DFT results

Within rev-vdW-DF2, the band of the symmetric Mo-O stretch of O bonded to Hf and Mo (mixed with the skeletal bend at Hf bonded to seven O; one mode per cell) at the reacting site after the step O-H* + MoO2Cl2 → O-MoO2Cl* + HCl on hydroxylated m-HfO2(-111) surface (OH coverage: 2.3 nm⁻² terminal, 2.3 nm⁻² bridging) (1.3 nm² cell) (remark: the product may have lower forms) is found to have an average bond length for the stretching mode of 1.769 Å.